Simulation summary

B at the (11-23)[1-100] symmetric tilt grain boundary in hcp Ru, interstitial, 3.63 solute atoms per nm² by LAK + Landauer transport (remark: the same calculation in r2SCAN missed its lab check on pure metals' clean boundaries; may not be converged) => increase in resistance-area product over the clean boundary 0.034 fΩ m², area-normalized resistance 0.690 fΩ m², electron reflection coefficient R (mean) 54.7 %, areal Landauer conductance 0.7920 ×10¹⁵ S/m²
tetragonal Sc2Ir5SiB2 in P4/mbm, relaxed using the r2SCAN functional by r2SCAN + SOC => ρ₀λ product along a (constant mean free path approximation) 76.4 ×10⁻¹⁶ Ω m², ρλ along the c axis at constant λ 9.87 ×10⁻¹⁶ Ω m², ratio λ/⟨σ⟩ of mean free path to direction-averaged conductivity (constant λ) 23.5 ×10⁻¹⁶ Ω m²
gas-phase reaction Ge(NMe2)3(OH) → Ge(NMe2)3 + OH by PBE0-D3(BJ) => Ge-O bond length to the leaving ligand in the reactant 1.780 Å, sum of Wiberg-Mayer bond orders to the leaving ligand 0.76, relaxed force constant of the dissociating bond 365 N/m, net charge on the dissociating ligand in the undissociated reactant from Bader analysis -0.65 e, vertical electronic dissociation energy (unrelaxed fragments) 446 kJ mol⁻¹
3C-SiC in F-43m, silicon–carbon divacancy (V_Si–V_C), 3C polytype, charge +1, spin 3/2, about C3v symmetry, nucleus: Si with 4 C at 1.88 to 1.89 Å, 4.61 Å from the atom with the most spin, mean of 6 alike by HSE06 (remark: a state with opposed spins is lower; not HSE06's ground state; the isotropic part lacks core polarization) => Fermi-contact hyperfine coupling a for silicon-29 -2.09 MHz, A_dip(²⁹Si) (A∥ = A_iso + 2A_dip) -0.44 MHz
hydroxylated monoclinic ZrO2(-111), with 4.5 bridging OH per nm², reaction O-H* + O-Hf(NEtMe)3* → (O)2Hf(NEtMe)2* + HNEtMe (later ligand exchange; following O-H* + Hf(NEtMe)4 → O-Hf(NEtMe)3* + HNEtMe; the grafted Hf is bonded to two O of the surface), 1.33 nm² cell by ωB97M-V//r2SCAN+rVV10 (remark: r2SCAN+rVV10 missed its lab check on barriers) => activation energy Ea 1.35 eV, activation energy of the reverse reaction starting from the adsorbed products 0.34 eV
Al_Ga point defect close to the interface of amorphous SiO2 on amorphous InGaZnO4, 0.3 Å into the a-InGaZnO4 from interface 1 by HSE06 (remark: one site in one model; shallow levels aren't counted) => stable charge q between the valence and conduction band edges of a-InGaZnO4 0.00 e
atomic P on the Ni-terminated δ-Ni2Si(100) surface, axes b < a < c, 1.9 P atoms/nm², most stable site by rev-vdW-DF2 (remark: this method missed its lab check on pure metals; the clean slab may be magnetic) => adsorption energy of P relative to gas-phase PH3 − 3/2 H2 (negative = exothermic) -1.43 eV
clean Ge(001)-2×1, band of the Si-Si stretch of SiH3 bonded to Si (one mode per cell) at the reacting site after the step Si2H6(g) → Si2H5* + H* (at neighbouring atoms of two dimers in one row (bare Ge and bare Ge)), 2.6 nm² cell by r2SCAN+rVV10 (remark: the product may have lower forms) => d_avg of the bonds involved in the stretching mode 2.336 Å, longitudinal interatomic force constant (Cartesian IFC) of the bond 9.5 eV/Å², contribution of the assigned motion to the band 78 %
[TiO(OH)4]²⁻(aq) + C2H2O4(aq) ⇌ [TiO(C2O4)(OH)2]²⁻(aq) + 2 H2O, ligand, in any protonation state: oxalate by ωB97M-V/SMD//B3LYP-D4 with 12 explicit outer waters (remark: not checked against measurements, and ωB97M-V/SMD's mean absolute error on binding constants is 1.8 log units) => logarithmic equilibrium constant log K at 25 °C 17.4, standard-state reaction Gibbs free energy (25 °C) -99.1 kJ mol⁻¹
monoclinic HfO2, magnesium–carbon complex (Mg_Hf–C_O), global-minimum configuration found for each charge state by HSE06 (remark: the supercell may bias an open shell's anisotropy; not checked against measurements) => minimum eigenvalue of the elastic dipole tensor P(q = +1), electron chemical potential at the VBM (positive for a defect that expands the host) -7.1 eV, P2 (principal elastic dipole components ordered P1 ≤ P2 ≤ P3, positive = expansive), q = +1, EF = E_VBM -5.5 eV, largest principal value of the elastic dipole tensor in charge state +1 with the Fermi level at the VBM (positive for lattice expansion) 7.3 eV
melt-quenched amorphous InGaZnO4 (quench rate 270 K/ps), O atom (bonded to 1 In and 2 Ga at 1.82 to 2.09 Å), pristine, quenched model 1 by HSE06 on r2SCAN geometries (remark: such values missed their lab check; a learned potential made the glass) => ¹⁷O quadrupole coupling constant (C_Q) 4.96 MHz
Hf0.5Zr0.5O2:Bi (Pca2₁, 12.5% cation-site substitution, 3.12% of O sites vacant for charge balance), σ = 0, Hf14Zr14Bi4O62 SQS (one configuration), monodomain, direction 1 = longest axis, direction 3 = +P defined from the fluorite structure by r2SCAN (remark: not checked against measurements) => elastic constant C44 78 GPa, elastic constant C55 46 GPa, elastic constant C66 93 GPa